Computed values

With r2SCAN+rVV10, we obtain for a gain peak (mostly the antisymmetric N-C stretch of CH2 bonded to C and N; the lower in wavenumber of 2 such) in the infrared difference spectrum (after less before, reacting groups only, field normal to the surface, 20 cm-1 line width) of the step O-H* + Hf(NEt2)4 → O-Hf(NEt2)3* + HNEt2 on α-cristobalite SiO2(101) with 4.9 single silanols per nm² (1.6 nm² cell) (remark: not checked against measurements; the product may have lower forms) a ΔI_IR gained per cell (equal-height single line) of 19 km/mol.
Calculations on the aqueous cleavage of the Si-Si bond of SiHF2-SiH3 (a cluster model of silicon) by HF with H3O⁺ (3 further explicit waters, etchant at 1 mol/L, its parts already together, associative path) with ωB97M-V/C-PCM//B3LYP-D4 (remark: this method missed its lab check) yield a Gibbs free energy barrier at 25 °C (largest rise from the reactants or any preceding minimum) of 138.1 kJ/mol and a log10(k_Eyring/s⁻¹) per bond at 25 °C with 1 mol/L pre-associated etchant of -11.4.
Calculations on a surface C atom (bonded to C and 3 Si; 0.1 Å above the adsorbate-free surface's top heavy atom) beside adsorbed atomic O on bare 4H-SiC(11-20) (coverage 0.93 per nm²) with r2SCAN ΔSCF on r2SCAN+rVV10 geometries (remark: a bond of the surface opens) yield a BE(C 1s) relative to E_vac of the surface prior to adsorption (single-line experimental calibration) of 289.51 eV, a C 1s chemical shift referenced to the substrate's own C 1s line of 1.70 eV, a C 1s XPS shift due to initial-state effects, measured from the substrate's own peak of 1.87 eV and a final-state relaxation term in BE(C 1s) − BE(substrate C 1s) of -0.17 eV.
Calculations on an O atom (bonded to 1 Ga at 1.93 Å, 1 Zn at 2.07 Å and 2 In at 2.14 to 2.31 Å; 3.2 Å from the defect's centre; 3.2 Å into the amorphous InGaZnO4 from the interface) at an O vacancy with added Cl (charge +1; 6.4 Å into the amorphous InGaZnO4 from the interface) in a stack of amorphous InGaZnO4 capped with amorphous SiO2 (model no. 2) with PBEsol ΔSCF on HSE06 geometries (remark: atoms' shifts narrowly missed their lab check; one small model of the interface; includes a wider rearrangement of the stack) yield a core-level shift (CLS) of O 1s from its mean binding energy inside the pristine (defect-free) amorphous InGaZnO4 of 0.92 eV, an initial-state component of the O 1s binding-energy shift, referenced to the average peak position inside the pristine a-InGaZnO4 of 1.03 eV and a screening contribution to the O 1s binding-energy shift with respect to the average inside the a-InGaZnO4 without the defect of -0.11 eV.